crystal	system	functional	remark	result
interstitial Cl in amorphous InGaZnO4 (cooling rate of 270 × 10¹² K/s)	at a site where it rests at charge -1 as a chloride ion, with Cl bonded to Zn at 2.38 Å, Zn at 2.41 Å, In at 2.67 Å, Fermi level at the conduction band minimum, against ½Cl2	hybrid DFT (HSE06)	a learned potential made the glass; not checked against measurements; one site in one model; includes a lasting rearrangement of the glass	formation energy (charge -1) -0.87 eV
interstitial O in a non-crystalline In-Ga-Zn mixed oxide (In:Ga:Zn = 2:3:1 by moles of metal)	at a site where it rests at charge 0 as a peroxide ion, with O bonded to Ga at 2.06 Å, Ga at 2.24 Å, In at 2.28 Å, and O bonded to In at 2.19 Å, In at 2.45 Å, Fermi level at the conduction band minimum, against ½O2	hybrid DFT (HSE06)	a learned potential made the glass; not checked against measurements, and a related check on crystals missed; a single hole may be bound too weakly; one site in one model	formation energy (charge -1) -0.02 eV
Rh(CH3C(O)CC(CH3)O)(CO)2/RhAl(110) (Al/Rh-terminated)	-	RPBE//rev-vdW-DF2	the same calculation in rev-vdW-DF2 missed its lab check	formation energy (against Rh(s), CH4(g), H2O(g) and H2(g)) 9.74 eV
BBB adsorbate on Rh(111)	-	RPBE//rev-vdW-DF2	the same calculation in rev-vdW-DF2 missed its lab check	formation energy (against BH3(g) and H2(g)) -3.03 eV
Ni/Si-terminated NiSi(111) with adsorbed CH2NCH	-	optB88-vdW//rev-vdW-DF2	the same calculation in rev-vdW-DF2 missed its lab check	formation energy (against CH4(g), NH3(g) and H2(g)) 1.91 eV
an O vacancy in amorphous In-Ga-Zn oxide (In:Ga:Zn = 1:3:2)	mean over sites, Fermi level at the conduction band minimum, against ½O2	HSE06 (relaxed in HSE06)	a learned potential made the glass; not checked against measurements	formation energy (charge +2) 4.28 eV; formation energy (charge 0) 3.63 eV
interstitial Cl in a non-crystalline In-Ga-Zn mixed oxide (In:Ga:Zn = 3:1:1 by moles of metal)	at a site where it rests at charge -1 as a chloride ion, with Cl bonded to In at 2.67 Å, In at 2.85 Å, In at 2.90 Å, Fermi level at the conduction band minimum, against ½Cl2	HSE06 (relaxed in HSE06)	a learned potential made the glass; not checked against measurements; one site in one model	formation energy (charge -1) -0.33 eV
cyclo[CCCHCHCHCH]/Al3Ti(110) adsorption system (Al-terminated surface)	-	r2SCAN+rVV10//rev-vdW-DF2	the same calculation in rev-vdW-DF2 missed its lab check	formation energy (against CH4(g) and H2(g)) 7.88 eV
CH2C adsorbed on Pt(111)	-	RPBE//rev-vdW-DF2	the same calculation in rev-vdW-DF2 missed its lab check	formation energy (against CH4(g) and H2(g)) 2.38 eV
surface-bound CH3O on silicon-terminated TaSi2(10-12)	-	optB88-vdW//rev-vdW-DF2	the same calculation in rev-vdW-DF2 missed its lab check	formation energy (against CH4(g), H2O(g) and H2(g)) -0.29 eV
an N vacancy near the interface of SiO2 on Si3N4	1.1 Å into the amorphous SiO2 from interface 1, at a site bonded to 3 Si, Fermi level at the VBM of amorphous Si3N4, against N2 molecules	hybrid DFT (HSE06)	one site in one model; probably a metastable form; not checked against measurements	formation energy (charge 0) 4.12 eV
interstitially incorporated O2 molecule in amorphous gallium-zinc oxide (Ga:Zn molar ratio of 1:5)	at a site beside a void where it rests at charge 0 as a triplet O2 molecule, with O bonded to Zn at 2.29 Å, and O bonded to Zn at 2.44 Å, Fermi level at the conduction band minimum, against O2 gas	DFT (r2SCAN)	a learned potential made the glass; not checked against measurements, and a related check on crystals missed; without dispersion; one site in one model	formation energy (charge 0) 0.80 eV; formation energy (charge -1) 0.21 eV
interstitially incorporated N2 molecule in amorphous gallium-zinc oxide (Ga:Zn molar ratio of 1:2)	at a site beside a void where it rests at charge 0 as an N2 molecule, with N bonded to no metal, and N bonded to no metal, Fermi level at the conduction band minimum, against N2 gas	HSE06 (relaxed in HSE06)	a learned potential made the glass; not checked against measurements; without dispersion; one site in one model	formation energy (charge 0) 0.51 eV
O vacancy near the interface of SiO2 on the polar faces of 4H-SiC	3.4 Å into the amorphous SiO2 from interface 1, the Si face, (0001), of 4H-SiC against SiO2, at a site bonded to 2 Si, Fermi level at the VBM of 4H-SiC, against O2 molecules	HISS	one site in one model; not checked against measurements	formation energy (charge +2) 3.76 eV; formation energy (charge +1) 5.25 eV; formation energy (charge 0) 6.36 eV
Ni(CH2CHCH2) adsorbed on Al/Ni-terminated NiAl(110)	-	optB88-vdW//rev-vdW-DF2	the same calculation in rev-vdW-DF2 missed its lab check	formation energy (against Ni(s), CH4(g) and H2(g)) 2.93 eV
C(CH2CH3)(O)CHCCHCH ring adsorbed on Ir(211)	-	RPBE//rev-vdW-DF2	the same calculation in rev-vdW-DF2 missed its lab check	formation energy (against CH4(g), H2O(g) and H2(g)) 8.56 eV
surface-bound CH2N on silicon-terminated NbSi2(10-12)	-	rev-vdW-DF2	this method missed its lab check; the surface itself rearranges	formation energy (against CH4(g), NH3(g) and H2(g)) 0.51 eV
N/Ti-terminated TiN(100) with adsorbed TiH(NH2)F	-	RPBE//rev-vdW-DF2	the same calculation in rev-vdW-DF2 missed its lab check	formation energy (against Ti(s), HF(g), NH3(g) and H2(g)) -2.37 eV
interstitial O in a non-crystalline In-Ga-Zn mixed oxide (In:Ga:Zn = 1:1:2 by moles of metal)	at a site where it rests at charge 0 as a peroxide ion, with O bonded to Ga at 1.97 Å, Ga at 2.05 Å, and O bonded to Ga at 1.92 Å, Zn at 1.95 Å, Fermi level at the conduction band minimum, against ½O2	hybrid DFT (HSE06)	a learned potential made the glass; not checked against measurements, and a related check on crystals missed; a single hole may be bound too weakly; one site in one model; includes a lasting rearrangement of the glass	formation energy (charge -1) 0.47 eV
Mo(HBr)NBr adsorbed on Mo/N-terminated β-Mo2N(001)	-	RPBE//rev-vdW-DF2	the same calculation in rev-vdW-DF2 missed its lab check; some starts fell apart, so it may be short-lived	formation energy (against Mo(s), HBr(g), NH3(g) and H2(g)) -0.44 eV
Ti(CH3)Cl2 adsorbate on a Si/Ti-terminated (131) slab of C54-type TiSi2 (bulk axes a < b < c)	-	optB88-vdW//rev-vdW-DF2	the same calculation in rev-vdW-DF2 missed its lab check	formation energy (against Ti(s), CH4(g), HCl(g) and H2(g)) -5.15 eV
Ru(cyclo[C(CHCH3)CHCHCHCH])(EtCp) adsorbed on Al-terminated RuAl(100)	-	rev-vdW-DF2	this method missed its lab check; a bond is so stretched that an adsorbate may be little more than its pieces	formation energy (against Ru(s), CH4(g) and H2(g)) 12.61 eV
N on O's site in amorphous In-Ga-Zn oxide (In:Ga:Zn = 1:1:4)	at an O site originally bonded to Ga at 1.83 Å, Zn at 1.98 Å, In at 2.05 Å, Fermi level at the conduction band minimum, against ½N2 and ½O2	HISS	a learned potential made the glass; not checked against measurements, and a related check on crystals missed; one site in one model	formation energy (charge +1) 5.97 eV; formation energy (charge -1) 4.25 eV
Cl_O in amorphous Ga-Zn oxide (Ga:Zn = 1:1)	at an O site originally bonded to Ga at 1.83 Å, Ga at 1.88 Å, Zn at 1.99 Å, Fermi level at the conduction band minimum, against ½Cl2 and ½O2	HSE06 (relaxed in HSE06)	a learned potential made the glass; not checked against measurements; one site in one model	formation energy (charge -1) 2.76 eV